Within LAK on r2SCAN geometries, an O atom (bonded to 2 In and 2 Ga at 1.92 to 2.26 Å) in a-InGaZnO (In:Ga:Zn = 2:3:1) (pristine, quenched model 7) (remark: such values missed their lab check; a learned potential made the glass) is found to have an electric quadrupole coupling constant C_Q of the O-17 nucleus of -1.18 MHz. Within r2SCAN meta-GGA, fcc Rh Σ9 (114)[1$\bar{1}$0] symmetrical tilt grain boundary with Ru impurity (solute on the Rh site 1.7 Å away from the interface plane, boundary area of 1.23 nm² per solute atom) (remark: this method missed its lab check) is found to have an E$_{seg}$ vs. substitutional solute in bulk Rh (E$_{seg}$ < 0: segregation favored) of 0.01 eV.